First-principles data

r2SCAN+U run on Fe2Cr2O5F3 (Amm2, no. 38) finished: volume = 10.4 Å³/atom
PBE run on BaMg2FeTe4Br (I4/mcm, no. 140) finished: energy of formation = -0.72 eV/atom
r2SCAN+rVV10 run on Rb5OI2Br (P4/mmm) finished: net moment = 0.00 μB/atom
vdW-DF3-opt2 run on lanthanum oxybromide (P4/nmm, no. 129) finished: density = 6.17 g/cm³, energy above competing phases = -172 meV/atom; vs experiment: density = 6.11 g/cm³ (PbFCl type, X-ray density from lattice constants, X-ray diffraction)
r2SCAN+rVV10 run on NaLaHgF6 (P3, no. 143) finished: volume = 13.2 Å³/atom
r2SCAN run on K3BaIrO5 (P1, no. 1) finished: calculated band gap = 0.65 eV
r2SCAN run on Cs2TlMoF6 (Fm-3m, no. 225) finished: largest atomic moment = 1.71 μB, magnetisation = 0.17 T, lead of parallel spins over the best other order = 0.0 meV per magnetic atom
HSE06 run on Cs2PbF6 (P-3m1) finished: calculated band gap = 5.80 eV